r2SCAN + one-dimensional multiphonon theory with HSE06 coupling run on wurtzite GaN, vacancy on the nitrogen sublattice neighboring a hydrogen interstitial (V_N–Hᵢ), spin state with total moment 1 μB for defect charge +1 and 0 μB for defect charge 0 (remark: one charge is never the lowest (negative U); such values missed their lab check badly, and real capture can be far faster) finished: hole trapping cross-section at room temperature, direct multiphonon mechanism, trap charge 0 before capture = 4.7e-16 cm²
RPBE//r2SCAN+rVV10 run on Nb(110) with a terrace F density of 0.8 per nm², etch step *NbO + *F → NbOF(g) (the Nb is an adatom, and takes F from the terrace), 1.23 nm² surface cell (remark: not checked against measurements; its electronic state is in doubt) finished: activation energy = 0.74 eV, backward barrier from the adsorbed product state = 0.69 eV
r2SCAN+rVV10 run on sp²-bonded amorphous BN, one Ne atom (remark: not checked against measurements; the glass is a bond-switching model; in some cells counted from a lower form of the glass) finished: solution energy E_sol at the lowest-energy site (gas-phase reference, negative = bound, median over 5 simulation cells) = -0.18 eV, solution energy E_sol including ZPE at the lowest-energy site (vs. the free gas, negative = bound, median of 5 cells) = -0.17 eV
ωB97X-D3(BJ) run on the gas-phase insertion SiCl(CH3)3 + SiH2 → CH3SiH2SiCl(CH3)CH3 finished: molar activation entropy from infinitely separated reactants along the singlet reaction path at 1 bar and 298 K = -163.1 J/(mol K), ZPE contribution to ΔH‡ relative to the separated reactants on the singlet surface = 12.7 kJ/mol
PBEsol run on Rh (space group Fm-3m), adsorbed atomic O on the (111) surface, unreconstructed, with the A step (close-packed, with a square microfacet), on the vicinal (557) surface with terraces 13.1 Å wide, one O per 8.0 Å of step, with O at the step, bonded to 2 Rh of the step's edge (remark: converged only to about 0.04 eV) finished: ΔΦ relative to the clean surface = 0.32 eV
ωB97X-D3(BJ) run on gaseous Mo(NtBu)Me⁻, triplet, anion of: (tert-butylimido)(methyl)molybdenum finished: d(Mo–N) = 1.743 Å, distance between the central Mo atom and a coordinating C atom = 2.190 Å, C–Mo–N angle = 142 °
ωB97M-V//ωB97X-D3(BJ) run on gaseous BMe(NMe2), name: (dimethylamido)(methyl)boron (remark: more diffuse functions might bind the anion more; the ion is at best metastable) finished: B 2p component of the MO hosting the attached electron after geometry relaxation of the anion = 50 %, B 2s component of the MO hosting the attached electron after geometry relaxation of the anion = 22 %, H 1s component of the MO hosting the attached electron after geometry relaxation of the anion = 7 %, C 2p component of the MO hosting the attached electron after geometry relaxation of the anion = 4 %, weight of the relaxed anion's excess-electron orbital outside the span of the occupied free-atom shells = 12 %, root-mean-square (RMS) radius of the orbital occupied by the extra electron in the geometry-optimized anion = 2.1 Å
r2SCAN+rVV10 run on 16-formula-unit anatase TiO₂ cell containing 1 Ca_Ti and 1 oxygen vacancy (V_O), stress-free Pm cell, most stable ordering found, in the frame of the ideal anatase cell with a ≤ b (remark: not checked against measurements; functionals give different space groups) finished: length of lattice vector a = 3.777 Å, lattice parameter b = 3.789 Å, cell length c = 9.792 Å, cell volume per formula unit = 35.03 Å³, largest cell-angle deviation Δθ_max from 90° = 0.1 °
RPBE on rescaled PBEsol geometries run on CoAl (space group Pm-3m) (remark: not checked against measurements) finished: bulk ballistic conductance per unit area along [111] at room temperature = 0.421 ×10¹⁵ S/m²
HSE06 band edges on the r2SCAN+rVV10 line-up run on (0001)-oriented wurtzite-type GaN between N-terminated MoN(0001) electrodes at zero bias, 8 cation layers thick, NiAs-type MoN strained to match the film, abrupt interfaces, single domain (remark: this method missed its lab check; an electrode reconstructed; carriers spilled into the film in r2SCAN+rVV10, so barriers and fields reflect a pinned band edge, not the interface; in GaN, electron barriers came out too high and hole barriers too low) finished: electron injection barrier at the electrode from which the polarization points away = -0.36 eV, EC − EF at the interface that the polarisation points towards = 2.02 eV, hole barrier height for polarization directed away from the interface = 3.56 eV, Φp (P pointing toward the interface) = 1.18 eV
LAK on r2SCAN geometries run on amorphous InGaZnO₄, Zn atom (with a share of the trapped electrons; neighbours O at 1.98, 2.01 and 2.04 Å; nearest metal Ga at 2.82 Å; 1.65 Å from the defect) at an O vacancy (charge 0; the missing O was bonded to 2 Ga and 1 Zn; nearest metals Ga at 1.6 Å, Zn at 1.6 Å, Ga at 1.7 Å, Zn at 3.1 Å and In at 3.3 Å) (remark: such values missed their lab check; a learned potential made the glass) finished: C_Q(⁶⁷Zn) = 19.2 MHz, quadrupolar asymmetry = 0.56
detailed balance with unit sticking on r2SCAN+rVV10//rev-vdW-DF2 run on C₂H₂ adsorbed on the Ni/Si termination of NiSi(111) (remark: the same calculation in rev-vdW-DF2 missed its lab check on binding energies) finished: log₁₀ of the desorption rate coefficient in s⁻¹ at 200 °C = -15.7, log₁₀ of the desorption rate coefficient in s⁻¹ at 300 °C = -9.9, log₁₀ of the desorption rate coefficient in s⁻¹ at 400 °C = -5.9
rev-vdW-DF2 run on CF₃ on W(110) (remark: some starts fell apart, so it may be short-lived) finished: shortest F-W distance (adsorbate F, surface W) = 2.39 Å, shortest C-W distance (adsorbate C, surface W) = 2.22 Å, d_max(F-C) within the adsorbate = 1.46 Å
rev-vdW-DF2 run on (111) face of bare gold, ordered monolayer of the phosphonic acid C12H27O3P (R-PO(OH)2 → RPO3H* + ½ H2, R = dodecyl), 3.92 molecules/nm², 2 per cell (remark: not checked against measurements; without the herringbone reconstruction) finished: ΔE_rxn per molecule (vs uncoated surface + gas, negative if favourable) = -1.32 eV, reaction energy per unit area relative to the uncoated surface and gas-phase molecules (negative = favorable) = -5.2 eV/nm², Φ_bare = 5.49 eV
r2SCAN+rVV10 run on bare molybdenum(110), reaction AlMe3 → AlMe2* + Me* (AlMe3 = trimethylaluminium), 1.12 nm² supercell (remark: this method missed its lab check on barriers; a lower path may exist; a lower, reacted state exists) finished: transition-state energy relative to the adsorbed state = 0.10 eV
optB88-vdW//rev-vdW-DF2 run on dissociation of adsorbed CH₂CCHCHCHCHCHCH into CHCHCHCHCHCHCCH* and H* on Al-terminated θ-CuAl₂(001) (remark: the same calculation in rev-vdW-DF2 missed its lab check) finished: transition-state energy relative to the adsorbed reactant = 1.81 eV
transition-state theory with Eckart tunneling on PW6B95-D3(BJ)//ωB97X-D3(BJ) run on addition reaction WOCl₄ + BH₃ → WH(BH₂O)Cl₄ in the gas phase (remark: not checked against measurements; may be far slower at low pressure) finished: decadic logarithm of the reaction rate constant in cm³ per molecule per second at 100 °C in the high-pressure limit = -12.7, decadic logarithm of the reaction rate constant in cm³ per molecule per second at 200 °C in the high-pressure limit = -12.7, decadic logarithm of the reaction rate constant in cm³ per molecule per second at 300 °C in the high-pressure limit = -12.7, decadic logarithm of the reaction rate constant in cm³ per molecule per second at 400 °C in the high-pressure limit = -12.6
ωB97M-V//r2SCAN+rVV10 run on LaCl3(10-10), reaction La* + 3 Cl* + 2 Hacac(g) → La vacancy + LaCl(acac)2(g) + 2 HCl(g) at a top La atom (originally bonded to 8 Cl), 1.96 nm² cell (remark: r2SCAN+rVV10 missed its lab check on which materials etch) finished: ΔE_overall per atom removed = 4.37 eV
r2SCAN ΔSCF on r2SCAN+rVV10 geometries run on amorphous SiO₂ with a surface OH density of 4.1 nm⁻², N atom (in C11H24HfN3; bonded to H, 2 C and Hf; donating an H bond to O) of reacted HfCp(NMe2)3 (turned into C11H24HfN3 (with H from the slab, on O)), surface coverage 0.69 nm⁻² (remark: not checked against measurements; one small patch, and a learned potential made the glass; the surface is metastable, as it has a lower form; other products may be lower) finished: N 1s binding energy shift vs. N bound to 2 C and Hf in HfCp(NMe2)3 vapor = 2.34 eV, N 1s core-electron binding-energy shift excluding final-state screening, relative to N coordinated by 2 C and Hf in gas-phase HfCp(NMe₂)₃ = 2.43 eV, electronic relaxation component of the N 1s core-electron binding energy (CEBE) shift from N coordinated by 2 C and one Hf in gas-phase (C5H5)Hf[N(CH3)2]3 = -0.09 eV
r2SCAN+rVV10 run on near-interface O vacancy in SiO₂/Si(001), 0.0 Å into the Si from interface 1, total charge 0, reaction: Si-Si + HF → Si-F + H-Si (remark: one path at one site in one model; an end point may not be fully relaxed; the path dips below its end; not checked against measurements) finished: relative energy of the final state (zero: separated neutral site and HF gas molecule) = -0.42 eV
PBEsol run on Sc-doped layered hexagonal GaN (41.7% of cation sites, layers held flat), lattice-matched in plane to wurtzite (0001), biaxially strained by -3%, one SQS supercell (Ga₂₈Sc₂₀N₄₈) (remark: not checked against measurements) finished: energy difference from the wurtzite film, E − E_film(wurtzite) = 441.4 meV per formula unit
r2SCAN ΔSCF on r2SCAN+rVV10 geometries run on bare, unpassivated (110) NiAl, C atom (bonded to 2 H and 2 C) of intact adsorbed CpH, surface coverage 1.08 nm⁻² (remark: its lab check passed, but had no case like this) finished: C 1s core-electron binding energy (CEBE) from EF on a scale anchored to one measured line = 284.88 eV
HSE06 ΔSCF on r2SCAN+rVV10 geometries run on bare, unpassivated (100) MgO, N atom (bonded to 3 H, and to Mg of the surface) of intact adsorbed NH3, surface coverage 0.71 nm⁻² (remark: not checked against measurements) finished: N 1s XPS peak shift in binding energy, referenced to N with 3 bonded H neighbours in NH₃ vapour = -0.20 eV
ωB97M-V//ωB97X-D3(BJ) run on gas-phase dissociation MgCl(NHtBu) → MgCl + NHtBu (remark: not checked against measurements) finished: BDE at 0 K = 3.35 eV
r2SCAN run on added Ru atom in a-Zr₂Al₂O₇, in the +1 charge state, mean over the most stable site of each cell (remark: this method missed its lab check; a learned potential made the glass) finished: nearest-neighbor distance of Ru = 2.06 Å
ωB97M-V/SMD//B3LYP-D4 run on first TS in the Si-O bond-breaking reaction of OH⁻(aq) with the SiO₂ model cluster Si(OH)₂F-OSiH₃, no further explicit waters, etchant at 1 mol/L, associative path; at this point: Si-O forms and H transfer finished: Si(central)–O(leaving) Wiberg index = 0.71, net atomic charge of the silicon centre from intrinsic atomic orbitals = 1.97 e, net atomic charge of the leaving O from IAO population analysis = -1.02 e, Si-O Wiberg bond order (forming bond) = 0.16
PBEsol run on Al- and Nb-codoped o-HfO₂ (Pca2₁), Al at 12.5% and Nb at 12.5% of the cation sublattice, stress-free, one Hf₂₄Al₄Nb₄O₆₄ SQS, monodomain, 1 = long axis, 3 = polarization direction with fluorite as the nonpolar reference (remark: not checked against measurements) finished: film piezoelectric modulus d33,f under substrate clamping, along c = -7.00 pm/V
PBEsol run on Ni₂B (space group I4/mcm), r2SCAN-relaxed structure finished: average Fermi velocity = 3.88 ×10⁵ m/s
HSE06 on r2SCAN+rVV10 geometries run on HfO₂ in the tetragonal P42/nmc phase with 6.25% silicon substitution on the cation sublattice, coherent with the (111) plane of the polar phase at 0% biaxial strain, in its own most stable orientation, one SQS supercell (Hf₃₀Si₂O₆₄) (remark: not checked against measurements; the tetragonal cell is distorted, and is tetragonal only on average) finished: computed energy band gap (counting any defect levels) = 6.29 eV
r2SCAN-D4/SMD//B3LYP-D4 run on aqueous cleavage of the Si-O bond of Si(CH3)-O at a corner of the cage Si4O6, whose other corners bear H (a cluster model of a low-k organosilicate) by HF with H3O⁺, explicit solvation by 3 extra waters, 1 molar etchant in preassociated form, associative channel (remark: this method missed its lab check; in ωB97M-V/SMD it lies below a neighboring minimum, so is no barrier from that side) finished: free energy of TS1 with respect to the isolated reactants at 25 °C (Si–F formation with 2 H transfers) = 64.3 kJ/mol
scalar-relativistic r2SCAN run on isolated neutral Be–Cu atom pair, lowest-lying state found, unrestricted orbitals finished: ⟨S²⟩ value at R = 0.35 Å = 3.75, ⟨S²⟩ value at R = 0.4 Å = 3.75, ⟨S²⟩ value at R = 0.45 Å = 3.75, ⟨S²⟩ value at R = 0.5 Å = 3.75, ⟨S²⟩ value at R = 0.6 Å = 3.75, ⟨S²⟩ value at R = 0.7 Å = 0.76
rev-vdW-DF2 run on Ir(acac)3 adsorbed on Ir(111) precovered with 1.2 acac per nm², 1.61 nm² cell, acac: acetylacetonate (remark: this method missed its lab check on clean surfaces) finished: surface binding energy of the adsorbate, Eb (negative if bound) = -1.68 eV, E_ads − E_ads(clean surface), positive if weaker = 0.54 eV